beta-gallium sesquioxide (C2/m, monoclinic), Ge replacing Ga adjacent to Fe replacing Ga, charge +1, spin 5/2, on the Ga site with 4 O at a mean 1.84 Å and the Ga site with 6 O at a mean 2.00 Å, about C1 symmetry, nucleus: Ga with 4 O at 1.83 to 1.86 Å, 3.28 Å from the atom with the most spin / HSE06 / quadrupole coupling eQVzz/h of ⁶⁹Ga: 14.0 MHz / field-gradient asymmetry η: 0.50 / net spin on the atom (in its Voronoi cell): 0.006 electrons / net s spin on the atom (in its PAW sphere): 0.001 electrons / net p spin on the atom (in its PAW sphere): 0.003 electrons / net d spin on the atom (in its PAW sphere): 0.003 electrons
wurtzite GaN (P63mc), Al on Ga's site next to Mn on Ga's site, charge -1, spin 5/2, about C1 symmetry, nucleus: Ga with 4 N at 1.91 to 1.96 Å, 3.18 Å from the atom with the most spin / r2SCAN on HSE06 geometries / quadrupole coupling eQVzz/h of ⁶⁹Ga: -10.1 MHz / net spin on the atom (in its Voronoi cell): 0.008 electrons
monoclinic zirconium(IV) oxide, N replacing O adjacent to Ga replacing Zr, charge +1, spin 1/2, on the O site with 3 Zr at a mean 2.09 Å, about C1 symmetry, nucleus: Ga with 4 O at 1.85 to 2.17 Å and 1 N at 1.93 Å, part of the defect, 1.93 Å from the atom with the most spin / r2SCAN on HSE06 geometries (remark: this charge is never the stable one) / quadrupole coupling eQVzz/h of ⁶⁹Ga: -24.9 MHz / net spin on the atom (in its Voronoi cell): -0.005 electrons